Compound & System & Theory & Result \\
\hline
Co–Y pair (neutral atoms, isolated) & energetically lowest electronic state obtained & scalar-relativistic r²SCAN & HOMO eigenvalue at an interatomic distance of 0.25 Å -4.33 eV; HOMO eigenvalue at an interatomic distance of 0.3 Å -4.96 eV; HOMO eigenvalue at an interatomic distance of 0.35 Å -5.67 eV; HOMO eigenvalue at an interatomic distance of 0.4 Å -4.89 eV; HOMO eigenvalue at an interatomic distance of 0.45 Å -3.82 eV; HOMO eigenvalue at an interatomic distance of 0.5 Å -4.00 eV \\
Na–Pb pair (neutral atoms, isolated) & energetically lowest electronic state obtained & scalar-relativistic r²SCAN & HOMO eigenvalue at an interatomic distance of 0.6 Å -5.17 eV; HOMO eigenvalue at an interatomic distance of 0.7 Å -4.93 eV; HOMO eigenvalue at an interatomic distance of 0.8 Å -5.18 eV; HOMO eigenvalue at an interatomic distance of 0.9 Å -5.31 eV; HOMO eigenvalue at an interatomic distance of 1 Å -4.58 eV; HOMO eigenvalue at an interatomic distance of 1.1 Å -4.29 eV \\
He–Rh pair (neutral atoms, isolated) & energetically lowest electronic state obtained & scalar-relativistic r²SCAN & HOMO eigenvalue at an interatomic distance of 1.3 Å -4.43 eV; HOMO eigenvalue at an interatomic distance of 1.4 Å -4.24 eV; HOMO eigenvalue at an interatomic distance of 1.5 Å -4.08 eV; HOMO eigenvalue at an interatomic distance of 1.6 Å -3.98 eV; HOMO eigenvalue at an interatomic distance of 1.8 Å -3.96 eV; HOMO eigenvalue at an interatomic distance of 2 Å -4.48 eV \\
Be–Ca pair (neutral atoms, isolated) & energetically lowest electronic state obtained & scalar-relativistic r²SCAN & HOMO eigenvalue at an interatomic distance of 0.07 Å -3.61 eV; HOMO eigenvalue at an interatomic distance of 0.1 Å -3.60 eV; HOMO eigenvalue at an interatomic distance of 0.125 Å -2.95 eV; HOMO eigenvalue at an interatomic distance of 0.15 Å -3.19 eV; HOMO eigenvalue at an interatomic distance of 0.2 Å -3.58 eV; HOMO eigenvalue at an interatomic distance of 0.25 Å -3.51 eV \\
Ar–Ba pair (neutral atoms, isolated) & energetically lowest electronic state obtained & scalar-relativistic r²SCAN & HOMO eigenvalue at an interatomic distance of 3.25 Å -3.01 eV; HOMO eigenvalue at an interatomic distance of 3.5 Å -3.07 eV; HOMO eigenvalue at an interatomic distance of 3.75 Å -3.11 eV; HOMO eigenvalue at an interatomic distance of 4 Å -3.12 eV \\
homonuclear pair of neutral hafnium atoms in isolation & energetically lowest electronic state obtained & scalar-relativistic r²SCAN & HOMO eigenvalue at an interatomic distance of 1.5 Å -3.41 eV; HOMO eigenvalue at an interatomic distance of 1.6 Å -3.04 eV; HOMO eigenvalue at an interatomic distance of 1.8 Å -3.27 eV; HOMO eigenvalue at an interatomic distance of 2 Å -3.36 eV; HOMO eigenvalue at an interatomic distance of 2.2 Å -3.69 eV \\
an isolated pair of neutral Xe and Hg atoms & lowest electronic state found & scalar-relativistic r²SCAN & HOMO eigenvalue at an interatomic distance of 0.4 Å -4.41 eV; HOMO eigenvalue at an interatomic distance of 0.45 Å -4.37 eV; HOMO eigenvalue at an interatomic distance of 0.5 Å -3.93 eV; HOMO eigenvalue at an interatomic distance of 0.6 Å -4.25 eV; HOMO eigenvalue at an interatomic distance of 0.7 Å -2.31 eV; HOMO eigenvalue at an interatomic distance of 0.8 Å -2.61 eV \\
Si–Rb pair (neutral atoms, isolated) & energetically lowest electronic state obtained & scalar-relativistic r²SCAN & HOMO eigenvalue at an interatomic distance of 0.2 Å -1.25 eV; HOMO eigenvalue at an interatomic distance of 0.25 Å -4.51 eV; HOMO eigenvalue at an interatomic distance of 0.3 Å -4.24 eV; HOMO eigenvalue at an interatomic distance of 0.35 Å -4.11 eV; HOMO eigenvalue at an interatomic distance of 0.4 Å -4.16 eV; HOMO eigenvalue at an interatomic distance of 0.45 Å -3.70 eV \\
an isolated pair of neutral Al and Ni atoms & lowest electronic state found & scalar-relativistic r²SCAN & HOMO eigenvalue at an interatomic distance of 1.8 Å -3.93 eV; HOMO eigenvalue at an interatomic distance of 2 Å -3.66 eV \\
O–Cs pair (neutral atoms, isolated) & energetically lowest electronic state obtained & scalar-relativistic r²SCAN & HOMO eigenvalue at an interatomic distance of 1.8 Å -4.82 eV; HOMO eigenvalue at an interatomic distance of 2 Å -4.97 eV \\
Si–Os pair (neutral atoms, isolated) & energetically lowest electronic state obtained & scalar-relativistic r²SCAN & HOMO eigenvalue at an interatomic distance of 1.2 Å -4.54 eV; HOMO eigenvalue at an interatomic distance of 1.3 Å -3.87 eV; HOMO eigenvalue at an interatomic distance of 1.4 Å -4.78 eV; HOMO eigenvalue at an interatomic distance of 1.5 Å -4.54 eV; HOMO eigenvalue at an interatomic distance of 1.6 Å -4.41 eV; HOMO eigenvalue at an interatomic distance of 1.8 Å -4.73 eV \\
Y–Tc pair (neutral atoms, isolated) & energetically lowest electronic state obtained & scalar-relativistic r²SCAN & HOMO eigenvalue at an interatomic distance of 0.7 Å -3.57 eV; HOMO eigenvalue at an interatomic distance of 0.8 Å -3.90 eV; HOMO eigenvalue at an interatomic distance of 0.9 Å -4.65 eV; HOMO eigenvalue at an interatomic distance of 1 Å -5.99 eV; HOMO eigenvalue at an interatomic distance of 1.1 Å -5.81 eV; HOMO eigenvalue at an interatomic distance of 1.2 Å -5.41 eV \\